* gas-phase reaction Fe(CO)4(OH2) → Fe(CO)4 + H2O: PBE0-D3(BJ) Fe-O distance to the leaving ligand in the reactant 2.102 Å, total Wiberg-Mayer bond order to the leaving ligand 0.22, relaxed force constant of the bond that breaks 95 N/m, Bader charge on the leaving ligand in the reactant 0.09 e, electronic dissociation energy to unrelaxed fragments 113 kJ/mol